crystal; symmetry; system; method; remark; result
orthorhombic molybdenum mononitride; Pnma, No. 62; In hopping between interstitial positions, b < c < a; PBEsol on r2SCAN geometries; "not checked against measurements; the perfect host can distort, which makes this less sure"; "diffusion barrier along [010] 2.84 eV; upper limit on the migration energy for diffusion in all three dimensions 3.00 eV; solution energy at the highest saddle point, relative to bulk In 14.10 eV; energy cost of the true interstitial over the most stable form, where it replaces a host atom on its site 2.59 eV; interstitial migration energy Em along a path that never takes a substitutional site 1.01 eV"
TaN; P-6m2; Cd migration by the interstitial mechanism; PBEsol on r2SCAN geometries; "not checked against measurements; a lower, disordered structure isn't counted"; "barrier to migration parallel to the (001) plane 2.14 eV; upper limit on the migration energy for diffusion in all three dimensions 3.80 eV; solution energy at the highest saddle point, relative to bulk Cd 17.37 eV"
cubic trimolybdenum silicide; Pm-3n, No. 223; Ge hopping between interstitial positions; r²SCAN; "not checked against measurements; a lower path may be missing"; "migration barrier in all three dimensions 1.15 eV; solution energy at the highest saddle point, relative to bulk Ge 7.71 eV"
hexagonal titanium; P6₃/mmc, No. 194; Be hopping between interstitial positions; r²SCAN; "not checked against measurements; activation energies built on it missed their lab check"; "diffusion barrier along [001] 0.53 eV; migration barrier in all three dimensions 0.55 eV"